{"compound": "amorphous GaZnO_x (Ga/Zn = 5/1)", "system": "Ga atom (bonded to 4 O; 3.69 Å from the defect) at interstitial H (charge +1; as a hydroxyl; nearest metals Ga at 2.4 Å, Zn at 2.4 Å, Ga at 2.6 Å, Ga at 3.1 Å and Ga at 3.2 Å)", "method": "r²SCAN", "remark": "such values missed their lab check; a learned potential made the glass", "⁷¹Ga quadrupolar coupling constant C_Q [MHz]": 12.0, "η (EFG)": 0.73}
{"compound": "reaction Ru(hfac)* + O* → Ru(CF3C(O)CC(CF3)O)* + OH* on Ru(0001)", "system": "hfac: hexafluoroacetylacetonate", "method": "harmonic transition-state theory on r2SCAN+rVV10//rev-vdW-DF2", "remark": "the same calculation in rev-vdW-DF2 missed its lab check on barriers; the barrier may be far too high, as the path may not begin at the reactant's lowest pose", "200 °C forward rate constant per site at unit coverages, log10(k/s⁻¹)": -3.7, "300 °C forward rate constant per site at unit coverages, log10(k/s⁻¹)": -0.7, "400 °C forward rate constant per site at unit coverages, log10(k/s⁻¹)": 1.4, "log10 of the reverse reaction rate per site in s⁻¹ at unit coverages and 300 °C": 3.7}
{"compound": "H-terminated Si(001)-(2×1) with rebonded SB steps", "system": "reaction SiH2(g) + H* → SiH3* (insertion in a surface bond) at a surface Si atom that is rebonded to a step, 4.73 nm² cell", "method": "r2SCAN+rVV10", "remark": "not checked against measurements; a structure isn't fully relaxed", "reaction energy from separated reactants to product [eV]": -2.97}
{"compound": "wz-CoO(0001) with 5.7 bridging OH nm⁻², as a model of the native oxide on cobalt", "system": "tricarbonyl(trimethylenemethane)ruthenium adsorbed on a full inhibitor layer of acetylacetone (enol) (bound by Hacac + OH* → C5H7O2* + H2O; 2.8 per nm²), 1.40 nm² cell", "method": "transition-state theory on r2SCAN+rVV10", "remark": "not checked against measurements; with estimated vibrations", "Arrhenius parameter Ea of molecular desorption at 250 °C [eV]": 0.48, "log10 of the pre-exponential factor for molecular desorption in s⁻¹ at 250 °C": 17.6, "log10(k_des/s⁻¹) for molecular desorption at 150 °C": 11.8, "log10(k_des/s⁻¹) for molecular desorption at 250 °C": 12.9}
{"compound": "the reaction SiFI* → SiF* + I* on Si-terminated TaSi2(10-12)", "method": "r2SCAN+rVV10//rev-vdW-DF2", "remark": "not checked against measurements; the surface itself rearranges", "reaction energy relative to isolated adsorbed species, without coadsorbate interactions [eV]": -0.96}
{"compound": "amorphous InGaZnO4 with 6.9 OH per nm²", "system": "reaction O-H* + O-Sn(NMe2)3* → (O)2Sn(NMe2)2* + HNMe2 (later ligand exchange; following O-H* + Sn(NMe2)4 → O-Sn(NMe2)3* + HNMe2; the grafted Sn is bonded to two O of the surface), 1.16 nm² cell", "method": "transition-state theory on r2SCAN+rVV10", "remark": "this method missed its lab check on barriers; one patch of a glass that a learned potential made; the products lie above the transition state", "log₁₀ of the first-order rate constant for barrier crossing at 100 °C, in s⁻¹": 1.2, "log₁₀ of the first-order rate constant for barrier crossing at 200 °C, in s⁻¹": 3.5, "log₁₀ of the first-order rate constant for barrier crossing at 300 °C, in s⁻¹": 4.9, "log₁₀ of the first-order rate constant for barrier crossing at 400 °C, in s⁻¹": 6.0}
{"compound": "polar o-Hf0.5Zr0.5O2 with 6.25% of the cations replaced by Ti", "system": "(001) film at +2% biaxial strain, one quasi-random Hf15Zr15Ti2O64 cell", "method": "GGA-PBEsol", "remark": "not checked against measurements", "cell parameter a [Å]": 5.338, "b lattice parameter [Å]": 5.114, "c lattice parameter [Å]": 4.992}
{"compound": "unsupported 12-cation-layer HfO2 (100) slab cleaved from the monoclinic P21/c phase", "system": "bare", "method": "r2SCAN+rVV10", "remark": "not checked against measurements", "average cation Bader charge in cation layer 1 from the surface (averaged over both surfaces) [e]": 2.57, "average cation Bader charge in cation layer 2 from the surface (averaged over both surfaces) [e]": 2.64, "average cation Bader charge in cation layer 3 from the surface (averaged over both surfaces) [e]": 2.65, "average cation Bader charge in cation layer 4 from the surface (averaged over both surfaces) [e]": 2.65, "average cation Bader charge in cation layer 5 from the surface (averaged over both surfaces) [e]": 2.65, "average cation Bader charge in cation layer 6 from the surface (averaged over both surfaces) [e]": 2.65}
{"compound": "iridium vacancy on the Ir/Si-terminated (010) face of IrSi in the MnP structure", "system": "ideal cut", "method": "RPBE + transition-state theory with r2SCAN vibrations", "remark": "the same calculation in r2SCAN missed its lab check on pure metals' adatoms; the perfect crystal would probably distort at 0 K; a lower path may exist; this ideal face wouldn't be stable in equilibrium; the crystal distorts easily, so it may depend on the cell; may not be converged with the cell's size", "log10(δD_s / cm³ s⁻¹) at 100 °C along [100], stoichiometric crystal": -33.0, "log10(δD_s / cm³ s⁻¹) at 300 °C along [100], stoichiometric crystal": -25.1, "log10(δD_s / cm³ s⁻¹) at 400 °C along [100], stoichiometric crystal": -22.9}
{"compound": "wurtzite ZnO with Li on 25% of the cation sites and Sc on 25% of the cation sites", "system": "stress-free, one quasi-random Zn24Li12Sc12O48 cell", "method": "r2SCAN+rVV10", "CN_eff(Zn)": 3.9, "mean interatomic distance from Zn to its bonded neighbors [Å]": 1.979, "CN_eff(Li)": 3.6, "mean interatomic distance from Li to its bonded neighbors [Å]": 1.966, "CN_eff(Sc)": 4.4, "mean interatomic distance from Sc to its bonded neighbors [Å]": 2.025}
{"compound": "insertion ScCl3(g) + SiH2(g) → Sc(SiH2Cl)Cl2(g)", "method": "CCSD(T)//ωB97X-D3(BJ)", "remark": "the same calculation in ωB97M-V missed its lab check on transition metals' reaction enthalpies; the bond is only partly broken in the product", "ΔH of reaction at 298 K [kJ/mol]": -159.8}
{"compound": "bare Mo(110) versus α-cristobalite SiO2(101) with 4.9 NH2 per nm²", "system": "initial uptake of MoCl5 after the inhibitor (dimethylamino)trimethylsilane (100 Pa; a layer with a one-molecule gap in each cell wherever it stays), precursor at 10 Pa", "method": "transition-state theory on rev-vdW-DF2//r2SCAN+rVV10 (no better than guessing on published processes)", "remark": "this method missed its lab check on sticking probabilities; first steps on ideal surfaces, not a film's selectivity; the slab has a lower form; this approach missed its lab check on selectivity; uptake on Mo(110) may be too high", "log10 of the uptake rate on Mo(110) over that on aminated cristobalite (250 °C)": 0.0, "log10 of the uptake rate on Mo(110) over that on aminated cristobalite (400 °C)": 0.1, "log10 of the uptake rate on Mo(110) over that on aminated cristobalite (550 °C)": 0.7}
{"compound": "gaseous Hf(MeCp)2", "system": "name: bis(methylcyclopentadienyl)hafnium", "method": "binary-encounter-Bethe (BEB) theory on Hartree-Fock orbitals with an ωB97M-V threshold", "remark": "not checked against measurements; Hartree-Fock's electronic state may differ from DFT's; a ground state's spin is unsure", "50 eV total electron ionisation (EI) cross-section [Å²]": 31.4, "70 eV total electron ionisation (EI) cross-section [Å²]": 32.6, "100 eV total electron ionisation (EI) cross-section [Å²]": 31.3, "200 eV total electron ionisation (EI) cross-section [Å²]": 24.4, "500 eV total electron ionisation (EI) cross-section [Å²]": 14.2, "1000 eV total electron ionisation (EI) cross-section [Å²]": 8.56}
{"compound": "gaseous Pt(CO)2⁻", "system": "doublet, anion of: dicarbonylplatinum", "method": "ωB97X-D3(BJ)", "zero-point energy [eV]": 0.410, "min. harmonic vib. freq. [cm⁻¹]": 53, "highest normal-mode frequency (harmonic) [cm⁻¹]": 2012}
{"compound": "polar o-HfO2 with 6.25% of the cations replaced by Si", "system": "clamped to the polar phase's (001) plane at -2% biaxial strain, in its own lowest orientation, one quasi-random Hf30Si2O64 cell", "method": "LDA", "remark": "not checked against measurements", "calculated energy band gap (counting any defect levels) [eV]": 4.2}
{"compound": "gaseous XeF3", "system": "name: xenon trifluoride", "method": "PBE0-D3(BJ)//ωB97X-D3(BJ)", "remark": "not checked against measurements", "vertical ionization potential [eV]": 12.17, "adiabatic ionisation energy [eV]": 10.90, "VEA [eV]": 3.52, "adiabatic EA [eV]": 4.01, "anion vertical detachment energy [eV]": 4.31}
{"compound": "intermediate in the aqueous cleavage of the B-O bond of B(OH)2-OSi(OH)3 (a cluster model of borosilicate glass) by OH⁻ with N(CH3)4⁺", "system": "3 further explicit waters, etchant at 1 mol/L, its parts already together, associative path; at this point: adduct", "method": "ωB97M-V/SMD//B3LYP-D4", "Wiberg bond order between the central B and the leaving O": 0.77, "central B atomic charge (IAO) [e]": 0.85, "IAO-derived partial atomic charge on the O being displaced [e]": -0.90}
{"compound": "Si0.5Ge0.5(100)-(2×1), with one Cl on each dimer atom", "system": "etch step (*Ge)(*GeCl)(*Si)SiCl + Cl2(g) → (*Ge)(*GeCl)SiCl2 + *SiCl (Cl2 breaking the Si-Si back bond), 1.22 nm² cell", "method": "r2SCAN+rVV10", "remark": "one random arrangement of the alloy", "zero-point energy contribution to the adsorption energy prior to reaction [eV]": 0.01, "ΔZPE of reaction (separated reactants → product) [eV]": 0.04}
{"compound": "process e⁻ + CF2ClCF2Cl → CF2ClCFCl⁻ + F (DEA, gas phase, product anion as loosely associated fragments)", "system": "parent molecule: 1,2-dichlorotetrafluoroethane", "method": "ωB97M-V//ωB97X-D3(BJ)", "remark": "not checked against measurements", "thermodynamic threshold (T = 0 K) [eV]": 2.39}
{"compound": "H2O adsorbed on amorphous Ta2O5 with 4.7 OH per nm²", "system": "coverage 0.79 per nm², intact", "method": "r2SCAN+rVV10", "remark": "not checked against measurements; one small patch, and a learned potential made the glass; the surface is metastable, as it has a lower form", "adsorption energy (negative if bound) [eV]": -0.82}
{"compound": "gaseous SiMe2(OtBu)", "system": "name: (tert-butoxo)dimethylsilicon", "method": "ωB97M-V//ωB97X-D3(BJ)", "Si 3p contribution to the orbital from which the electron is removed in vertical ionisation [%]": 52, "Si 3s contribution to the orbital from which the electron is removed in vertical ionisation [%]": 14, "O 2p contribution to the orbital from which the electron is removed in vertical ionisation [%]": 10, "C 2p contribution to the orbital from which the electron is removed in vertical ionisation [%]": 9, "H 1s contribution to the orbital from which the electron is removed in vertical ionisation [%]": 7, "weight of the vertical-ionisation hole orbital outside the span of the occupied free-atom shells [%]": 5}
{"compound": "gaseous GaMe2(NMe3)⁻", "system": "anion of: dimethyl(trimethylamine)gallium", "method": "ωB97M-V//ωB97X-D3(BJ)", "ground-state spin multiplicity (2S + 1)": 1}
{"compound": "the gas-phase reaction In(acac)3 + NH3 → In(NH2)(acac)2 + Hacac", "system": "acac: acetylacetonato", "method": "ωB97M-V", "remark": "not checked against measurements; the saddle lies below the separated products; the barrier from the reactants' complex may be much higher", "HTS − ΣH(separated reactants) at 298 K, one step [kJ/mol]": 81.9, "one-step Gibbs free energy barrier at 298 K and 1 bar relative to the separated reactants [kJ/mol]": 124, "one-step Gibbs free energy barrier at 500 K and 1 bar relative to the separated reactants [kJ/mol]": 155, "one-step Gibbs free energy barrier at 700 K and 1 bar relative to the separated reactants [kJ/mol]": 186, "single-step activation entropy from isolated reactants at T = 298 K, p = 1 bar [J/(mol K)]": -143}
{"compound": "fcc Al Σ9 (111)/(-1-15) [1-10] asymmetric tilt GB", "method": "GGA-PBEsol", "remark": "the same calculation in r2SCAN missed its lab check", "grain boundary energy per unit area [J/m²]": 0.444}